First-principles data

a-InGaZnO₄ (low density, 4.75 g/cc), Zn atom (bonded to 3 O and 1 H; to 3 O without the defect; 1.87 Å from the defect) at interstitial H (charge -1; as H on metal; nearest metals In at 1.9 Å, Zn at 1.9 Å, In at 2.3 Å, Ga at 3.1 Å and In at 3.3 Å) by r2SCAN meta-GGA (remark: such values missed their lab check; a learned potential made the glass; usually not the lowest form at this charge; includes a lasting rearrangement of the glass; the sign means little, as η is near 1) -> ⁶⁷Zn C_Q -36.1 MHz, EFG asymmetry parameter η 0.92
amorphous multicomponent oxide with In, Ga and Zn cations in a mole ratio of 1:3:6, Zn atom (bonded to 3 O; to 4 O without the defect; 2.49 Å from the defect) at an O vacancy holding two H (charge +2; as one H on metal and a hydroxyl; the missing O was bonded to 1 In, 1 Ga and 1 Zn; nearest metals Ga at 2.1 Å, Zn at 2.5 Å, In at 2.7 Å, Zn at 3.3 Å and Ga at 3.5 Å) by r2SCAN meta-GGA (remark: such values missed their lab check; a learned potential made the glass) -> ⁶⁷Zn C_Q 47.8 MHz, EFG asymmetry parameter η 0.61
amorphous ternary oxide containing gallium and zinc in a mole ratio of 1 to 2, Zn atom (bonded to 4 O; 2.92 Å from the defect) at interstitial H (charge -1; as H on metal; nearest metals Ga at 1.6 Å, Zn at 1.8 Å, Zn at 2.8 Å, Ga at 2.9 Å and Ga at 2.9 Å) by r2SCAN meta-GGA (remark: such values missed their lab check; a learned potential made the glass; usually not the lowest form at this charge) -> ⁶⁷Zn C_Q 15.0 MHz, EFG asymmetry parameter η 0.35
amorphous multicomponent oxide with In, Ga and Zn cations in a mole ratio of 10:1:1, Zn atom (bonded to 4 O at 1.92 to 2.06 Å), defect-free, quenched sample 2 by LAK on r2SCAN geometries (remark: such values missed their lab check; a learned potential made the glass) -> ⁶⁷Zn C_Q 21.2 MHz
amorphous In-Ga-Zn oxide (In:Ga:Zn = 1:1:4), Zn atom (bonded to 4 O; 3.08 Å from the defect) at an O vacancy holding two H (charge 0; as two H on metals; the missing O was bonded to 4 Zn; nearest metals Zn at 1.9 Å, Zn at 2.0 Å, Zn at 2.1 Å, Zn at 2.1 Å and Zn at 3.7 Å) by LAK on r2SCAN geometries (remark: such values missed their lab check; a learned potential made the glass; includes a lasting rearrangement of the glass) -> ⁶⁷Zn C_Q 14.7 MHz
amorphous multicomponent oxide with In, Ga and Zn cations in a mole ratio of 4:1:1, Zn atom (bonded to 4 O at 1.92 to 2.01 Å), defect-free, quenched sample 1 by HSE06 on r2SCAN geometries (remark: such values missed their lab check; a learned potential made the glass; the sign means little, as η is near 1) -> ⁶⁷Zn C_Q -16.3 MHz
amorphous ternary oxide containing indium and zinc in a mole ratio of 1 to 2, Zn atom (bonded to 4 O at 1.95 to 2.06 Å), defect-free, quenched sample 2 by r2SCAN with semicore states (remark: such values missed their lab check; a learned potential made the glass) -> ⁶⁷Zn C_Q 19.6 MHz
amorphous multicomponent oxide with In, Ga and Zn cations in a mole ratio of 2:1:1, Zn atom (bonded to 4 O; 2.60 Å from the defect) at an O vacancy holding one H (charge +1; as H on metal; the missing O was bonded to 3 In and 1 Zn; nearest metals In at 1.9 Å, In at 2.5 Å, Zn at 2.6 Å, In at 2.7 Å and In at 3.3 Å) by LAK on r2SCAN geometries (remark: such values missed their lab check; a learned potential made the glass; includes a lasting rearrangement of the glass) -> ⁶⁷Zn C_Q -28.9 MHz